Relaxed structures from a DFT study of the aqueous oxidation of the Si-Ge bond of Si(OH)3-GeH3 (a cluster model of SiGe) by H2O2 with F⁻; 3 further explicit waters, its parts already together, multistep oxidation

They can include metastable forms and fragments. Learned potentials proposed many of the starting structures.

The reactants' complex (1 F, 1 Ge, 14 H, 8 O and 1 Si atoms, charge -1, singlet), relaxed in B3LYP-D4 in a continuum of water:
25
pbc="F F F"
O -0.391 -0.542 -1.602
Si -1.307 -0.634 -0.247
O -0.374 -0.268 1.076
O -2.57 0.409 -0.239
Ge -2.189 -2.842 -0.122
O 0.722 2.763 0.066
O 0.999 2.083 1.307
F 1.543 1.128 -1.658
O 1.86 -1.689 1.307
O 3.335 -0.393 -0.558
O -1.978 3.023 -0.142
H 0.365 0.122 -1.643
H 0.446 -0.83 1.195
H -2.386 1.389 -0.192
H -2.982 -3.224 -1.39
H -1.048 -3.871 0.038
H -3.134 -3.008 1.087
H 1.091 2.133 -0.644
H 0.417 1.279 1.262
H 2.442 -1.254 0.627
H 1.733 -2.597 0.991
H 4.005 0.179 -0.156
H 2.681 0.227 -0.988
H -2.289 3.434 0.679
H -0.991 2.984 -0.055

The products' complex (1 F, 1 Ge, 14 H, 8 O and 1 Si atoms, charge -1, singlet), relaxed in B3LYP-D4 in a continuum of water:
25
pbc="F F F"
O -1.629 0.388 0.627
Si -0.634 -0.868 0.985
O -0.191 -0.867 2.563
O 0.705 -0.807 0.028
Ge -2.643 -2.771 -0.548
O 0.514 -0.791 -2.718
O -1.431 -2.245 0.707
F 2.035 1.381 0.344
O 1.807 0.953 2.931
O -0.239 2.695 0.252
O 2.194 1.504 -2.36
H -1.2 1.27 0.473
H 0.521 -0.217 2.802
H 0.515 -0.874 -1.735
H -2.319 -2.011 -1.842
H -2.426 -4.283 -0.671
H -4.028 -2.415 0.012
H -0.41 -0.609 -2.947
H 2.191 1.497 -1.376
H 1.497 1.769 3.353
H 1.964 1.196 1.981
H 0.667 2.288 0.256
H 1.28 0.008 0.125
H 1.608 0.756 -2.598
H -0.35 3.052 -0.642

An intermediate (1 F, 1 Ge, 14 H, 8 O and 1 Si atoms, charge -1, singlet), relaxed in B3LYP-D4 in a continuum of water:
25
pbc="F F F"
O 0.464 -2.074 1.532
Si -0.273 -0.733 2.051
O -1.716 -0.4 1.379
O 0.746 0.533 1.996
Ge -1.702 -1.179 -2.221
O 2.236 0.471 -0.957
O 2.89 0.497 0.327
F -0.64 -1.041 3.587
O 1.266 -2.033 -1.025
O -0.066 2.053 -1.123
O -0.169 2.916 1.44
H 0.801 -2.119 0.596
H -1.785 -0.234 0.414
H 0.402 -1.927 -1.524
H -2.126 -0.338 -3.512
H -2.018 0.055 -1.215
H -3.142 -1.838 -2.005
H 1.955 -0.481 -1.049
H 2.128 0.531 0.963
H -0.787 1.404 -1.229
H 1.725 -2.787 -1.43
H -0.216 2.703 0.469
H 0.748 1.5 -1.06
H 0.366 1.461 1.88
H -1.087 3.064 1.716

An intermediate (1 F, 1 Ge, 14 H, 8 O and 1 Si atoms, charge -1, singlet), relaxed in B3LYP-D4 in a continuum of water:
25
pbc="F F F"
O -1.802 -0.815 1.06
Si -1.58 0.286 -0.294
O -0.542 1.284 0.592
O -3.215 0.709 -0.277
Ge -0.731 -1.494 -1.674
O 1.15 0.555 2.477
O 1.98 -0.412 1.801
F -1.341 1.312 -1.725
O 0.214 -2.388 1.82
O 1.314 2.959 -0.613
O 2.617 0.537 -0.715
H -2.193 -0.405 1.847
H -0.059 1.969 0.077
H -3.438 1.358 -0.96
H -0.638 -2.908 -1.041
H -1.576 -1.676 -2.964
H 0.701 -1.197 -2.202
H 0.491 0.824 1.765
H 1.395 -1.23 1.79
H 0.336 -3.025 1.1
H -0.568 -1.832 1.535
H 1.851 2.135 -0.723
H 1.157 3.279 -1.514
H 2.095 0.001 -1.335
H 2.383 0.173 0.173

An intermediate (1 F, 1 Ge, 14 H, 8 O and 1 Si atoms, charge -1, singlet), relaxed in B3LYP-D4 in a continuum of water:
25
pbc="F F F"
O 0.844 0.841 -0.943
Si -0.182 -0.342 -1.597
O -0.566 0.569 -3.02
O 0.648 -1.539 -2.447
Ge -2.549 -0.243 -1.068
O 1.073 -2.191 0.171
O -0.146 -1.397 -0.046
F 1.351 0.134 3.451
O -0.686 2.376 0.8
O -0.629 0.024 2.167
O 2.57 -0.106 1.072
H 1.435 0.553 -0.216
H 0.195 0.741 -3.596
H 1.05 -2.183 -1.839
H -3.027 -0.771 0.308
H -3.097 1.209 -1.158
H -3.378 -1.043 -2.112
H 1.71 -1.524 0.534
H -0.455 -0.569 1.375
H -1.548 2.54 0.386
H -0.143 1.96 0.087
H 0.429 0.078 2.88
H -0.748 0.925 1.762
H 2.311 0.032 2.011
H 3.538 -0.077 1.039
